Calculated properties

Formula; Space group; Theory; Length of lattice vector a [Å]; Lattice parameter b [Å]; Cell length c [Å]
BaPdNiO₄; Imma; r2SCAN; 6.241; 6.257; 9.856